Calculated properties

YZrCo<sub>4</sub> (F-43m, No. 216) was studied in isotropic Eliashberg theory in PBEsol, where its superconducting transition temperature from isotropic Eliashberg theory equals 0.0 K.

Ni<sub>2</sub>VGe (P6<sub>3</sub>/mmc, No. 194) was studied in isotropic Eliashberg theory in PBEsol, where its superconducting transition temperature from isotropic Eliashberg theory equals 0.6 K.

Within isotropic Eliashberg theory in PBEsol, AlTiMo<sub>3</sub>N<sub>6</sub> (P6<sub>3</sub>22, No. 182) is found to have a superconducting transition temperature from isotropic Eliashberg theory of 9.9 K.

Within isotropic Eliashberg theory in PBEsol, Co<sub>2</sub>Ti<sub>4</sub>N<sub>3</sub> (P4/mmm, No. 123) is found to have a superconducting transition temperature from isotropic Eliashberg theory of 1.1 K.